Computed values

Compound, System, Method, Remark, Result
Mo(110) surface with a 1/2 ML (2×1) oxygen overlayer in threefold sites, "F atom (bonded to 2 Mo of the surface; F-surface Mo 2.09 to 2.12 Å; one of 2 alike) of reacted NF3 (split into N (on Mo) and 3 × F (on Mo)), adsorbate coverage of 0.89 per nm²", PBEsol ΔSCF on r2SCAN+rVV10 geometries, not checked against measurements; other products may be lower, F 1s XPS chemical shift referenced to F bonded to N in the free NF3 molecule after addition of the adsorbate-free surface's work function -5.69 eV
amorphous Al2O3 with 7.2 F atoms/nm², "F atom (bonded to Al of the surface) of reacted SiF4 (split into F3Si (on Al, F and O) and F (on Al)), adsorbate coverage of 0.90 per nm²", r2SCAN ΔSCF on r2SCAN+rVV10 geometries, "not checked against measurements; one small patch, and a learned potential made the glass; the surface is metastable, as it has a lower form; other products may be lower", "ΔBE(F 1s) vs. F bonded to Si in SiF4(g) -3.45 eV; F 1s CLS in the initial-state approximation, relative to F bonded to Si in isolated SiF4 molecules -2.30 eV; final-state relaxation contribution to the F 1s chemical shift from fluorine bonded to silicon in the free SiF4 molecule -1.15 eV"
"dimerized Si(100) (2×1) fully covered by OH/H pairs, one per dimer, with the OH groups in line along one side of the row", "F atom (bonded to Si of the surface; accepting an H bond from O; one of 2 alike) of reacted XeF2 (split into Xe (with no bond to the surface) and 2 × F (on Si)), adsorbate coverage of 0.85 per nm²", PBEsol ΔSCF on r2SCAN+rVV10 geometries, not checked against measurements; other products may be lower, ΔBE(F 1s) vs. F bonded to Xe in XeF2(g) -1.50 eV
β-Si3N4 (0001) with surface densities of 6.0 nm⁻² for OH and 6.0 nm⁻² for NH, "F atom (in HF, which has no bond to the surface; bonded to H; donating an H bond to O) of reacted F2 (split into HF (with H from the slab, with no bond to the surface) and F (on N)), adsorbate coverage of 0.67 per nm²", r2SCAN ΔSCF on r2SCAN+rVV10 geometries, "not checked against measurements; the surface is metastable, as it has a lower form; other products may be lower", F 1s binding energy shift relative to F bonded to F in gas-phase F2 -5.06 eV; initial-state component of the F 1s binding-energy shift with respect to F bonded to one other F in the free F2 molecule -3.73 eV; final-state relaxation contribution to the F 1s chemical shift referenced to F bonded to F in the free F2 molecule -1.33 eV
bare TiSi2 (001) substrate (C54 phase), "F atom (bonded to Mo) of intact adsorbed MoF6, adsorbate coverage of 0.64 per nm²", RPBE ΔSCF on r2SCAN+rVV10 geometries, "not checked against measurements; the thin slab distorts; the surface is metastable, as it has a lower form; partly dissociated, with a bond stretched by over 18%; at best metastable, as a reacted form is lower; a bond of the surface opens", F 1s XPS chemical shift referenced to F bonded to Mo in the free MoF6 molecule after addition of the adsorbate-free surface's work function -5.65 eV
Si-terminated bare CoSi2(111) surface (outermost trilayer Si-Co-Si), "F atom (in F4Mo; bonded to Mo; one of 3 alike) of reacted MoF6 (split into F4Mo (on Co and Si) and 2 × F (on Si)), adsorbate coverage of 0.91 per nm²", r2SCAN ΔSCF on r2SCAN+rVV10 geometries, not checked against measurements; other products may be lower, "F 1s XPS chemical shift referenced to F bonded to Mo in the free MoF6 molecule after addition of the adsorbate-free surface's work function -3.53 eV; ΔBE_initial(F 1s) vs. F bonded to Mo in MoF6(g), with Φ of the adsorbate-free surface added -0.64 eV; final-state component ΔE_final of the F 1s shift from F bonded to Mo in MoF6 gas, after addition of the work function of the surface without adsorbate -2.89 eV"
"Ir(111), with a quarter layer of O in fcc hollows (2×2)", "F atom (in a molecule with no bond to the surface; bonded to Cl; F-Cl 1.69 Å) of intact adsorbed ClF3, coverage 0.98 per nm²", r2SCAN ΔSCF on r2SCAN+rVV10 geometries, "not checked against measurements; partly dissociated, with a bond stretched by over 18%; at best metastable, as a reacted form is lower; a charge-transfer final state, so the main line may lie higher", "ΔEB(F 1s) vs. ClF3(g) (F bound to Cl, 1.61 Å from its heavy neighbor) after adding the work function Φ of the adsorbate-free surface -6.00 eV; final-state (screening) part of the F 1s shift (relative to F bonded to Cl in gaseous ClF3, 1.61 Å from its heavy neighbour, after adding the adsorbate-free surface's work function) -4.57 eV"
α-cristobalite SiO2(101) with OSiMe3 and OH coverages of 2.4 and 2.4 nm⁻², "F atom (bonded to Si of the surface) of reacted NF3 (split into CH3F2N (with CH3 from the slab, with no bond to the surface) and F (on Si)), adsorbate coverage of 0.61 per nm²", r2SCAN ΔSCF on r2SCAN+rVV10 geometries, not checked against measurements; one of several forms of this termination; other products may be lower, "ΔBE(F 1s) vs. F bonded to N in NF3(g) -3.78 eV; F 1s CLS in the initial-state approximation, relative to F bonded to N in isolated NF3 molecules -3.17 eV; final-state relaxation contribution to the F 1s chemical shift from fluorine bonded to nitrogen in the free NF3 molecule -0.61 eV"
bare TiN (100) substrate, "F atom (in C4F6; bonded to C; F-C 1.35 Å; one of 2 alike) of reacted octafluorocyclobutane (split into C4F6 (on Ti) and 2 × F (on Ti)), adsorbate coverage of 0.86 per nm²", r2SCAN ΔSCF on r2SCAN+rVV10 geometries, "not checked against measurements; other products may be lower; a charge-transfer final state, so the main line may lie higher", "F 1s XPS chemical shift referenced to F bonded to C in the free C4F8 molecule after addition of the adsorbate-free surface's work function -3.15 eV; final-state component ΔE_final of the F 1s shift from F bonded to C in C4F8 gas, after addition of the work function of the surface without adsorbate -2.08 eV"
hydroxylated (-111) surface of monoclinic HfO2 with 2.3 terminal and 2.3 bridging OH groups per nm², "F atom (bonded to Hf; one of 2 alike) of intact adsorbed HfF4, adsorbate coverage of 0.76 per nm²", PBEsol ΔSCF on r2SCAN+rVV10 geometries, not checked against measurements, ΔBE(F 1s) vs. F bonded to Hf in HfF4(g) -3.26 eV
clean NiSi(010) slab (Miller indices referred to the Pnma cell with b shortest), "F atom (in F5Mo; bonded to Mo; one of 2 alike) of reacted MoF6 (split into F4Mo (on Ni and Si) and 2 × F (on Si)), adsorbate coverage of 0.89 per nm²", RPBE ΔSCF on r2SCAN+rVV10 geometries, "not checked against measurements; the thin slab distorts; the surface is metastable, as it has a lower form; other products may be lower", F 1s XPS chemical shift referenced to F bonded to Mo in the free MoF6 molecule after addition of the adsorbate-free surface's work function -4.75 eV
clean Rh(111), "F atom (bonded to W, and to Rh of the surface; one of 3 alike) of intact adsorbed WF6, adsorbate coverage of 1.01 per nm²", RPBE ΔSCF on r2SCAN+rVV10 geometries, not checked against measurements, F 1s XPS chemical shift referenced to F bonded to W in the free WF6 molecule after addition of the adsorbate-free surface's work function -4.79 eV